DFT results

rhombohedral Cu2MgS8Sn3 (space group R-3m), electrons
functional: r2SCAN with spin–orbit coupling
remark: The undoped crystal's own electrons and holes change the coefficient by 10 μV/K or more up to 10¹⁹ per cm³ at 900 K, and the second set's often at heavier doping and lower temperature too. Those values hang on the gap, and on giving electrons and holes the same relaxation time. r2SCAN usually makes a gap too narrow. HSE06 gives these bands a gap of 1.40 eV
Seebeck coefficient at 600 K (doping 1e+18 per cm³): -551 μV/K
Seebeck coefficient at 600 K (doping 1e+19 per cm³): -373 μV/K
Seebeck coefficient at 600 K (doping 1e+20 per cm³): -223 μV/K
Seebeck coefficient at 600 K (doping 1e+21 per cm³): -73 μV/K

orthorhombic AsSeY (space group Pnma), holes
functional: r2SCAN with spin–orbit coupling
remark: The undoped crystal's own electrons and holes change the coefficient by 10 μV/K or more up to 10¹⁹ per cm³ at 300 K, up to 10²⁰ at 600 K and up to 10²⁰ at 900 K, and the second set's often at heavier doping and lower temperature too. Those values, of which some even have their sign reversed, hang on the gap, and on giving electrons and holes the same relaxation time. r2SCAN usually makes a gap too narrow. HSE06 gives these bands a gap of 0.10 eV
Seebeck coefficient at 600 K (doping 1e+18 per cm³): -91 μV/K
Seebeck coefficient at 600 K (doping 1e+19 per cm³): -30 μV/K
Seebeck coefficient at 600 K (doping 1e+20 per cm³): 104 μV/K
Seebeck coefficient at 600 K (doping 1e+21 per cm³): 80 μV/K

HgP2 (space group R3m), holes
functional: HSE06 with spin–orbit coupling
Seebeck coefficient at 600 K (doping 1e+18 per cm³): 487 μV/K
Seebeck coefficient at 600 K (doping 1e+19 per cm³): 554 μV/K
Seebeck coefficient at 600 K (doping 1e+20 per cm³): 359 μV/K
Seebeck coefficient at 600 K (doping 1e+21 per cm³): 158 μV/K

monoclinic Bi2MgS4 (space group C2/m), holes
functional: HSE06 with spin–orbit coupling
Seebeck coefficient at 600 K (doping 1e+18 per cm³): 674 μV/K
Seebeck coefficient at 600 K (doping 1e+19 per cm³): 476 μV/K
Seebeck coefficient at 600 K (doping 1e+20 per cm³): 280 μV/K
Seebeck coefficient at 600 K (doping 1e+21 per cm³): 105 μV/K

monoclinic Cu2HfSe3 (space group C2/m), electrons
functional: r2SCAN with spin–orbit coupling
remark: The undoped crystal's own electrons and holes change the coefficient by 10 μV/K or more up to 10¹⁸ per cm³ at 600 K and up to 10¹⁹ at 900 K, and the second set's often at heavier doping and lower temperature too. Those values hang on the gap, and on giving electrons and holes the same relaxation time. r2SCAN usually makes a gap too narrow. HSE06 gives these bands a gap of 1.21 eV
Seebeck coefficient at 600 K (doping 1e+18 per cm³): -585 μV/K
Seebeck coefficient at 600 K (doping 1e+19 per cm³): -404 μV/K
Seebeck coefficient at 600 K (doping 1e+20 per cm³): -212 μV/K
Seebeck coefficient at 600 K (doping 1e+21 per cm³): -43 μV/K

tetragonal As4In2MgSn (space group I-42m), holes
functional: HSE06 with spin–orbit coupling
Seebeck coefficient at 600 K (doping 1e+18 per cm³): 572 μV/K
Seebeck coefficient at 600 K (doping 1e+19 per cm³): 376 μV/K
Seebeck coefficient at 600 K (doping 1e+20 per cm³): 195 μV/K
Seebeck coefficient at 600 K (doping 1e+21 per cm³): 80 μV/K

rhombohedral BO2Rb (space group R-3c), electrons
functional: HSE06 with spin–orbit coupling
Seebeck coefficient at 600 K (doping 1e+18 per cm³): -503 μV/K
Seebeck coefficient at 600 K (doping 1e+19 per cm³): -307 μV/K
Seebeck coefficient at 600 K (doping 1e+20 per cm³): -130 μV/K

monoclinic F7LaSn (space group P21/c), holes
functional: HSE06 with spin–orbit coupling
remark: The holes are so heavy that they may hop rather than move in bands, which the calculation assumes
Seebeck coefficient at 600 K (doping 1e+18 per cm³): 796 μV/K
Seebeck coefficient at 600 K (doping 1e+19 per cm³): 597 μV/K
Seebeck coefficient at 600 K (doping 1e+20 per cm³): 399 μV/K
Seebeck coefficient at 600 K (doping 1e+21 per cm³): 200 μV/K

stannite Cu2S4SiZn, holes
functional: HSE06 with spin–orbit coupling
Seebeck coefficient at 600 K (doping 1e+18 per cm³): 678 μV/K
Seebeck coefficient at 600 K (doping 1e+19 per cm³): 481 μV/K
Seebeck coefficient at 600 K (doping 1e+20 per cm³): 290 μV/K
Seebeck coefficient at 600 K (doping 1e+21 per cm³): 146 μV/K

triclinic Li2O7W2 (space group P-1), electrons
functional: r2SCAN with spin–orbit coupling
remark: The electrons are so heavy that they may hop rather than move in bands, which the calculation assumes
Seebeck coefficient at 600 K (doping 1e+18 per cm³): -759 μV/K
Seebeck coefficient at 600 K (doping 1e+19 per cm³): -561 μV/K
Seebeck coefficient at 600 K (doping 1e+20 per cm³): -362 μV/K
Seebeck coefficient at 600 K (doping 1e+21 per cm³): -163 μV/K

tetragonal AcClO (space group P4/nmm), electrons
functional: r2SCAN with spin–orbit coupling
Seebeck coefficient at 600 K (doping 1e+18 per cm³): -504 μV/K
Seebeck coefficient at 600 K (doping 1e+19 per cm³): -308 μV/K
Seebeck coefficient at 600 K (doping 1e+20 per cm³): -131 μV/K

chalcopyrite-type GeP2Zn, holes
functional: r2SCAN with spin–orbit coupling
Seebeck coefficient at 600 K (doping 1e+18 per cm³): 607 μV/K
Seebeck coefficient at 600 K (doping 1e+19 per cm³): 410 μV/K
Seebeck coefficient at 600 K (doping 1e+20 per cm³): 227 μV/K
Seebeck coefficient at 600 K (doping 1e+21 per cm³): 82 μV/K